stibnite Sb2S3 [Pnma], Ru on Sb's site, on the 4c site with 5 S neighbours at a mean 2.70 Å
functional: DD-RSH-CAM
remark: this charge state isn't settled
distance from the Ru atom to its nearest neighbour, S (charge +2): 2.14 Å
displacement of the Ru atom from the lattice site (charge +2): 0.51 Å
distance from the Ru atom to its nearest neighbour, S (charge +1): 2.20 Å
displacement of the Ru atom from the lattice site (charge +1): 0.41 Å
distance from the Ru atom to its nearest neighbour, S (charge 0): 2.26 Å
displacement of the Ru atom from the lattice site (charge 0): 0.32 Å